Calculated properties

DFT (PBE) predicts that a (100)-oriented Mg3Zn2O5 surface (space group C2/m, monoclinic) (8.7 Å thick film) (remark: doubtful: the gap is so narrow that the bands may be crossed or inverted) has a theoretical energy band gap of 0.05 eV.